Computed values

DFT-PBEsol run on Co₅Ir [Cmmm, No. 65], -3% uniaxial strain along [100] finished: a = 3.440 Å, lattice parameter b = 10.64 Å, lattice parameter c = 3.595 Å, crystal density = 12.29 g/cm³, average nearest-neighbor distance ⟨d_NN⟩ = 2.434 Å, shortest Co nearest-neighbour distance = 2.399 Å
MS2 run on VW₂TiSi₄ [Pmm2, No. 25] finished: DOS within ~0.2 eV of E_F = 0.545 states/eV per atom